Simulation summary

F6 Pd1 Rb2 [Fm-3m, #225]
functional: HSE06
high-frequency dielectric constant ε_∞: 2.22
index of refraction (n): 1.49
optical anisotropy Δn: 0.000
sub-gap reflectivity R: 0.039
α_e: 10.8 Å³ per formula unit